Simulation summary

LAK + Landauer transport predicts that molybdenum substituting for Al at the (211) twin boundary in θ-CuAl2 (boundary loaded with 1.36 solute atoms per nm²) (remark: the same calculation in r2SCAN missed its lab check on pure metals' clean boundaries; may include another fault beside the boundary; may not be converged) has a RA_doped − RA_clean of 0.106 fΩ m², a resistance–area product (RA) of 1.05 fΩ m², a mean electron reflectance of 49.6 % and an area-normalized Landauer conductance of 0.4705 ×10¹⁵ S/m².

rev-vdW-DF2 gives adsorbed PH3 on clean IrO2(110) (coverage 0.83 × 10¹⁴ cm⁻², molecular state) (remark: the same calculation in r2SCAN+rVV10 missed its lab check; the thin slab distorts; at best metastable, as a reacted form is lower in r2SCAN+rVV10) an E_ads (negative for stable adsorption) of -2.45 eV.

r²SCAN+rVV10 predicts that one Ne atom in vitreous HfAl2O5 (at one cell's bottleneck, in a ring of 4 Al, 1 Hf and 5 O atoms, centred 1.87 Å from the nearest atom of the undisturbed glass, closest contact Ne to O 2.19 Å) (remark: a learned potential made the glass; the top is approximate, as no saddle converged) has a jump length across the barrier of 3.8 Å, a Δr_max of the glass atoms (initial to final state of the jump) of 0.5 Å, an Em of that single hop from its higher-energy site (coarser settings) of 0.38 eV and a migration energy Em for that individual jump from its deeper side, computed with coarser settings of 0.84 eV.

RPBE//rev-vdW-DF2 predicts that Ir(hfac)(CO)2* → Ir(CF3C(O)CC(CF3)O)(CO)2* + H* on Ir(211) at 7.7 CO per nm² precoverage (1.82 nm² cell, hfac: hexafluoroacetylacetonate) has an energy of the activated complex relative to the reactant in the gas phase of 4.75 eV and a change in transition-state energy from the clean surface, with both energies relative to the gas of 4.70 eV.

HSE06 gives a substitutional Re impurity at the Al site in InAl3P4 in P-43m (alloy with ordered site occupancies) a lowest stable charge state q of -1 e.

harmonic transition-state theory on optB88-vdW//rev-vdW-DF2 predicts that the reaction Co(CO)3(NO)* → Co(CO)3* + NO* on Al/Co-terminated CoAl(110) precovered with 3.3 C2H5 per nm² (0.91 nm² cell) (remark: the same calculation in rev-vdW-DF2 missed its lab check on clean surfaces' barriers; the barrier may be too high, as the path starts above the reactants' lowest state; the program warned about an electronic state; may be too fast, as any rise to the separated fragments isn't counted) has a 200 °C forward rate constant, log10(k/s⁻¹) of 3.4, a 300 °C forward rate constant, log10(k/s⁻¹) of 5.2, a 400 °C forward rate constant, log10(k/s⁻¹) of 6.5 and a decadic logarithm of the reactive sticking coefficient at 300 °C in the absence of blocking by the layer of 0.0.

RPBE//r²SCAN+rVV10 gives the removal of one surface atom as AuH(g) on bare Au(100) following hydrogen adsorption, 0.7 × 10¹⁴ cm⁻² H added (in-plane supercell area: 1.34 nm2) (remark: not checked against measurements; an upper bound) an energy of removal at the most favourable site found, using surface ligands where any are needed of 1.76 eV.

HSE06 gives interstitial O in amorphous In-Ga-Zn oxide (In:Ga:Zn = 2:1:1) (at a site where it rests at charge 0 as a peroxide ion, with O bonded to In at 2.18 Å, Ga at 2.19 Å, In at 2.24 Å, and O bonded to In at 2.11 Å) (remark: a learned potential made the glass; not checked against measurements, and a related check on crystals missed; a single hole may be bound too weakly; one site in one model; a lower form of another sort isn't counted) an effective electron–electron correlation energy U of -1.39 eV.

r²SCAN+rVV10 predicts that the reaction OMe* → H2C=O* + H* (ligand's decomposition on a metal; following MeOH → OMe* + H) on bare Ta(110) (1.23 nm² cell) has a QTAIM (Bader) charge of the reacting C atom at the transition state of 0.31 e, a QTAIM (Bader) charge of the reacting O atom at the transition state of -1.26 e and a QTAIM (Bader) charge of the reacting H atom at the transition state of -0.23 e.

r²SCAN-D4/SMD//B3LYP-D4 predicts that the aqueous cleavage of the Si-Ge bond of SiH2(GeH3)-GeH3 (a cluster model of SiGe) by HF (no further explicit waters, etchant at 1 mol/L, direct path with no adduct) (remark: this method missed its lab check; ωB97M-V's barriers for Ge and SiGe are far above those from measured etch rates) has a free energy of activation ΔG_act (25 °C, max. rise from reactants or any prior minimum) of 174.1 kJ mol⁻¹ and a log10(k_Eyring/s⁻¹) per bond at 25 °C with 1 mol/L etchant of -17.7.

RPBE//r²SCAN+rVV10 gives the reaction Zr(SCH3)* + F* + CH3SH(g) → Zr(SCH3)2* + HF(g) at a top Zr atom (originally bonded to 6 F; already out on the surface, 6.4 Å from its lattice site) on surface-fluorinated monoclinic ZrO2(-111) (F coverage: 18.0 atoms/nm²) (for a reconstructed variant of the surface, lateral cell area 1.33 nm²) (remark: not checked against measurements; a state may be metastable; includes a rearrangement of the surface; the surface has many rebuilt forms, and lower ones may exist; the surface is metastable, as it has a lower form) a reaction energy of the ligand uptake step of 0.45 eV.

HSE06 predicts that a substitutional Rh impurity at the Mg site in rock-salt MgO (lowest formation energy configuration for each q) (remark: not checked against measurements) has a relaxation volume in charge state 0 of 3.7 Å3.

rev-vdW-DF2 predicts that the reaction Mo(CH2CHCH2)Cp(CO)2* → MoCp(CO)2* + CH2CHCH2* on Mo(321) precovered with 1.8 (Cp) per nm² (1.67 nm² cell) (remark: this method missed its lab check on clean surfaces' barriers; the barrier may be far too high, as the path may not begin at the reactant's lowest pose; DFT didn't follow the whole path) has an energy of the activated complex relative to the reactant in the gas phase of -4.30 eV.

DD-PBE0 on HSE06 geometries predicts that O on C's site next to Sn on C's site in C in Fd-3m (charge -1, spin 1/2, about C1 symmetry, nucleus: C with 3 C at 1.48 to 1.54 Å and 1 Sn at 2.22 Å, 2.97 Å from the atom with the most spin) has an isotropic ¹³C hyperfine coupling constant of 27.0 MHz, a dipolar ¹³C hyperfine coupling constant T (A∥ = a_iso + 2T) of 5.26 MHz and an atomic spin population (Voronoi partitioning) of 0.042 electrons.

r²SCAN+rVV10 predicts that the antipolar Pbca phase of ZrO2 with Ga substituted on 6.25% of the cation sites and 1.56% of the O sites vacant for charge compensation (on a (111) polar-phase template at -2% epitaxial strain, in its own energetically favored orientation, one Zr30Ga2O63 quasirandom configuration) has an effective coordination number of Ga of 5.6, an average bond length lav of Ga of 2.015 Å, an effective coordination number of Zr of 6.7, an average bond length lav of Zr of 2.132 Å, an effective coordination number of O of 3.4 and an average bond length lav of O of 2.122 Å.

PBE0-D3(BJ)/SMD//B3LYP-D4 predicts that aqueous-phase scission of the germanium–oxygen bond in Ge(OH)3-OGe(OH)3 (a molecular model for GeO2) by H3PO4 (with 6 extra explicit water molecules and 1 M etchant, via an associative route) (remark: this method missed its lab check; no saddle was found, so a constrained structure stands in for it) has a ΔG(separated reactants → Ge-O cleavage TS3) at 25 °C of 28.8 kJ mol⁻¹.

r²SCAN on HSE06 geometries gives a substitutional Pd impurity at the Ga site in ZB GaAs (charge -1, spin 1, about C3v symmetry, nucleus: Ga with 4 As at 2.41 to 2.47 Å, 3.95 Å from the atom with the most spin, mean of 3 alike) (remark: the ground state is unsure; sensitive to the k-mesh) an atomic spin population (Voronoi partitioning) of 0.013 electrons.

r²SCAN gives CdTe in F-43m (stretched equally in all directions within (110), thickness unconstrained) a d(Cd–Te) of the most stretched bond at biaxial strain ε = 0% of 2.838 Å, a d(Cd–Te) of the most stretched bond at biaxial strain ε = 0.8% of 2.850 Å, a d(Cd–Te) of the most stretched bond at biaxial strain ε = 2% of 2.868 Å, a d(Cd–Te) of the most stretched bond at biaxial strain ε = 4% of 2.905 Å, a d(Cd–Te) of the most stretched bond at biaxial strain ε = 6% of 2.948 Å and a d(Cd–Te) of the most stretched bond at biaxial strain ε = 8% of 2.997 Å.

r²SCAN-D4//ωB97X-D3(BJ) gives the gas-phase silylation CrO2Cl2 + SiH2Cl2 → CrO2(SiHCl2)Cl + HCl (remark: not checked against measurements; a species has a lower, rearranged form) a reaction enthalpy ΔHr (298 K) of 69.9 kJ mol⁻¹.

RPBE on r²SCAN geometries predicts that a substitutional Si dopant in Ag in Fm-3m (remark: not checked against measurements) has a Si defect formation energy (reference: elemental bulk Si) of 0.90 eV.

HSE06 predicts that a native O interstitial in cubic Y2O3 (total magnetic moment 1 μB for q = -1 and 0 μB for q = -2) (remark: one charge is never the lowest (negative U); such energies were too low in their lab check) has a vertical photoluminescence energy for electron capture at charge -1 of 2.30 eV and a vertical photoionization energy for electron emission from charge state -2 of 5.25 eV.

LC-ωPBE-D3(BJ)/SMD//B3LYP-D4 gives the aqueous cleavage of the Ge-Ge bond of Ge(OH)2-Ge on an edge of a ten-atom cage cut from germanium and capped with H, as on a (100) face (a cluster model of germanium) by F⁻ (with 3 extra explicit water molecules and 1 M etchant, via an associative route) (remark: this method missed its lab check; ωB97M-V's barriers for Ge and SiGe are far above those from measured etch rates) a free energy of activation ΔG_act (25 °C, max. rise from reactants or any prior minimum) of 137.9 kJ mol⁻¹ and a log10(k_Eyring/s⁻¹) per bond at 25 °C with 1 mol/L etchant of -11.4.

HISS gives Ge on In's site near the interface of amorphous HfO2 on amorphous In3GaZn2O8 (0.7 Å into the amorphous In3GaZn2O8 from interface 2, at a site bonded to 6 O) (remark: one site in one model; one charge is only metastable; the glass itself may hold the carrier; the same calculation in HSE06 missed its lab check) a defect level (+1/-1) above EV of a-In3GaZn2O8 of 3.88 eV and a defect level (0/-1) above EV of a-In3GaZn2O8 of 3.33 eV.

r²SCAN ΔSCF on r²SCAN+rVV10 geometries gives a C atom (in a molecule with no bond to the surface; bonded to 2 F and 2 C; one of 4 alike) of intact adsorbed octafluorocyclobutane on clean surface of InGaZnO4 in the amorphous phase (at a coverage of 0.86/nm²) (remark: not checked against measurements; one small patch, and a learned potential made the glass) a core-level C 1s binding-energy shift (relative to C bonded to 2 F and 2 C in gaseous C4F8) of -0.71 eV, an initial-state part of the C 1s shift (relative to C bonded to 2 F and 2 C in gaseous C4F8) of 0.36 eV and a final-state (screening) part of the C 1s shift (relative to C bonded to 2 F and 2 C in gaseous C4F8) of -1.07 eV.

transition-state theory with Eckart tunneling on PBE0-D3(BJ)//ωB97X-D3(BJ) gives the gas-phase reaction of WO2Cl2 with CH3C(O)OH giving WO2(CH3C(O)O)Cl and HCl (remark: the same calculation in ωB97M-V missed its lab check on rates; a lower saddle may exist) a base-10 logarithm of the limiting high-pressure rate constant k∞ in cm³ molecule⁻¹ s⁻¹ at 100 °C of -18.7, a base-10 logarithm of the limiting high-pressure rate constant k∞ in cm³ molecule⁻¹ s⁻¹ at 200 °C of -17.9, a base-10 logarithm of the limiting high-pressure rate constant k∞ in cm³ molecule⁻¹ s⁻¹ at 300 °C of -17.3 and a base-10 logarithm of the limiting high-pressure rate constant k∞ in cm³ molecule⁻¹ s⁻¹ at 400 °C of -16.9.

PBE0-D3(BJ)/SMD//B3LYP-D4 predicts that the aqueous oxidation of the Ge-Ge bond of Ge(OGeH3)3-GeH3 (a cluster model of germanium under its native oxide) by peracetic acid (multistep oxidation in 1 M etchant with 3 extra explicit solvent waters) (remark: this method missed its lab check; a structure keeps a stray imaginary mode; the vibrations don't confirm a saddle) has a ΔG‡(TS1) relative to separated reactants (Ge–O formation + 2 H transfers, 25 °C) of 76.6 kJ mol⁻¹.

r²SCAN on HSE06 geometries predicts that a defect pair of interstitial H and interstitial H in cubic BN (charge +1, spin 1/2, about C3v symmetry, nucleus: N with 4 B at 1.51 to 1.58 Å, 2.01 Å from the atom with the most spin, mean of 3 alike) (remark: this charge is never the stable one) has a ¹⁴N nuclear quadrupole coupling constant of 0.76 MHz and an atomic spin population (Voronoi partitioning) of 0.034 electrons.

HSE06 gives substitutional defect Ti_W in an unsupported 2H-WTe2 sheet one monolayer thick (remark: the spin is unsure; such sites, shapes and spins missed their lab check) a total spin magnetisation (q = +1) of 3 μ_B and a total spin magnetisation (q = 0) of 2 μ_B.

r²SCAN gives a Ga atom (neighbours O at 1.82, 1.84 and 1.85 Å; nearest metal In at 2.96 Å; 2.19 Å from the defect) at an O vacancy with one H 4.0 Å away (charge 0; as H on metal; the missing O was bonded to 2 In and 2 Ga; the metals nearest to the vacant site are In at 1.7 Å, Zn at 1.8 Å, Ga at 2.2 Å, Ga at 3.2 Å and Ga at 3.6 Å) in amorphous In-Ga-Zn oxide (In:Ga:Zn = 2:3:1) (remark: a learned potential made the glass; it may ionize in a larger cell; this form is never the stable one in HSE06) a spin-up minus spin-down s-electron count in the atomic PAW sphere of 0.033 electrons, a p-orbital spin population in the atom's PAW sphere of 0.052 electrons and a d-orbital spin population in the atom's PAW sphere of 0.019 electrons.

r²SCAN+rVV10 gives antipolar orthorhombic (Pbca) Hf0.5Zr0.5O2 with Sr on 6.25% of the cation sites and Nb on 12.5% of the cation sites (stress-free, one quasi-random Hf13Zr13Nb4Sr2O64 cell) (remark: not checked against measurements) a relative energy with respect to the ferroelectric Pca2_1 phase of -16.5 meV per formula unit.

ωB97M-V/C-PCM//B3LYP-D4 predicts that the wet-etch step in which aqueous F⁻ together with NH4⁺ breaks the Ge-Si bond of GeH2(OH)-SiH3 (cluster model for SiGe) (1 M pre-complexed etchant, +3 explicit H2O, associative route) (remark: this method missed its lab check) has a G(reactant complex) − G(separated reactants) at 25 °C of 25.8 kJ mol⁻¹, a G_rel of the 1st intermediate (adduct, T = 25 °C, referenced to separated reactants) of 32.5 kJ mol⁻¹, a second-intermediate free energy referenced to the free reactants (bond broken, entering group bonded to the centre, 25 °C) of 129.8 kJ mol⁻¹, a relative Gibbs energy of the third transition state (hydrogen transfer, 25 °C, separated reactants = 0) of 136.5 kJ mol⁻¹ and a Gibbs free energy change from the separated reactants to the product complex at 25 °C of 13.4 kJ mol⁻¹.

PBEsol predicts that the band of the bend of OH bonded to Hf (mixed with the torsion of OH bonded to Si; one mode per cell) at the reacting site before the step O-HfCl2(OH)* + H2O → O-HfCl(OH)2* + HCl (earlier: HfCl4 binds at O-H and loses Cl as HCl, then H2O replaces the grafted group's Cl with OH, releasing HCl) on hydroxylated (101) face of α-cristobalite SiO2 with 4.9 OH nm⁻² present as single silanols (slab model with a cell area of 1.6 nm²) (remark: not checked against measurements; rough, from few k-points) has an IIR per cell (in-plane, x + y) of 160 km/mol.